Computed values

crystal & symmetry & method & result \\
\hline
Ba5IrIn intermetallic & C2/c, No. 15 & r2SCAN meta-GGA & principal component of the electric field gradient at the iridium site -9.75 ×10²¹ V/m²; asymmetry parameter η of the Ir EFG tensor 0.53; Ir NQCC (absolute value) 192 MHz; max. NQR freq. (Ir) 101 MHz; principal component of the electric field gradient at the indium site 3.45 ×10²¹ V/m²; asymmetry parameter η of the In EFG tensor 0.66 \\
Na2SrHgSb2 & Pmc21 & r2SCAN+rVV10 & principal component of the electric field gradient at the mercury site 12.8 ×10²¹ V/m²; asymmetry parameter η of the Hg EFG tensor 0.99 \\
Y2Pd3PtGe4 & P-4m2 & r2SCAN meta-GGA & principal component of the electric field gradient at the platinum site -5.45 ×10²¹ V/m²; asymmetry parameter η of the Pt EFG tensor 0.00 \\
TbPt2In intermetallic & P63/mmc, No. 194 & r2SCAN meta-GGA & principal component of the electric field gradient at the platinum site -14.5 ×10²¹ V/m²; asymmetry parameter η of the Pt EFG tensor 0.00 \\